| compound | space group | case | theory | result |
|---|---|---|---|---|
| Zn3CaBa2O3S3 | R3 | -1.5% biaxial strain in the (0001) plane | HSE06 | calculated smallest direct gap 3.793 eV |
| GePtO4 | I4_1md | - | vdW-DF-C09 | calculated smallest direct gap 0.772 eV |
| Ga2BP3 | P3m1 | -1.5% biaxial strain in the (0001) plane | PBEsol+D3(BJ) | calculated smallest direct gap 1.105 eV |
| Si7Ge9 | P3m1 | +0.8% uniaxial strain along [0001] | LDA | calculated smallest direct gap 0.424 eV |
| AgTlS | P-6m2 | - | HSE06 | calculated smallest direct gap 0.827 eV |
| AlLaPAs | R3m | on the lattice of TlAlPAs | HSE06 | calculated smallest direct gap 1.932 eV |
| Bi2SnTe4 | R-3m | - | LDA | calculated smallest direct gap 0.449 eV |
| Mg3Cd2S2Te3 | R3m | +2% biaxial strain in the (0001) plane, other dimensions held | HISS | calculated smallest direct gap 1.837 eV; energy relative to the unstrained cell 7.509 meV/atom; mean in-plane stress, positive in tension 1.944 GPa |
| POF | Pna2_1 | - | GW (G₀W₀@PBEsol) | calculated smallest direct gap 6.238 eV |
| Zn2STe | R3m | +3% biaxial strain in the (10-10) plane, other dimensions held | HSE06 | calculated smallest direct gap 1.034 eV |
| Ga2InSc3N6 | P3m1 | on the lattice of Sc3InAl2N6 | GW (G₀W₀@HSE06) | calculated smallest direct gap 2.232 eV |
| TaZrScO6 | P4_2nm | +1.2% biaxial strain in the (001) plane | HSE06 | calculated smallest direct gap 5.034 eV; energy relative to the unstrained cell 3.917 meV/atom; mean in-plane stress, positive in tension 4.244 GPa |